| Formula | Symmetry | System | Functional | Largest displacement of a host atom [Å] |
|---|---|---|---|---|
| Ag5CuSn2 intermetallic | Pmm2, #25 | neutral interstitial oxygen atom, simulation box of 32 atoms | PBEsol | 0.449 |
| Zn4SnSiO8 | I-4, #82 | neutral oxygen self-interstitial, simulation box of 28 atoms | PBEsol | 0.462 |
| ordered In0.625Ga0.375N | P-4, #81 | neutral interstitial hydrogen atom, simulation box of 32 atoms | PBE | 0.199 |
| rocksalt HfC | - | neutral interstitial nitrogen atom, simulation box of 32 atoms | PBE | 0.152 |